DFT results

| formula | symmetry | method | mean electron effective mass [m_e] |
|---|---|---|---|
| Y2CSe | R3m | r2SCAN meta-GGA | 0.34 |
| RbK2TaSe4 | I-42m | r2SCAN+rVV10 | 1.00 |
| Sr2NiN2 | I4/mmm | r2SCAN meta-GGA | 5.20 |
| CdSiN2 | Pna21 | r2SCAN meta-GGA | 0.34 |
| BNH2Br2 | Cmc21 | r2SCAN+rVV10 | 0.89 |
| Cs2PSe5 | P-1 | r2SCAN+rVV10 | 1.30 |
| NaLiPdSe2 | Cmc21 | r2SCAN meta-GGA | 0.75 |
| CdMnInCl5 | C2/c | r2SCAN+U+rVV10 | 2.10 |